Compound; Case; Method; Remark; Stable charge state throughout the Si band gap [e]
Si dangling bond (Si_3≡Si•) with added F near the SiO₂/Si(001) interface; distance from interface 2 into the Si: 0.8 Å; HISS; "one site in one model; shallow levels aren't counted; a lower structure may be missing"; 0.00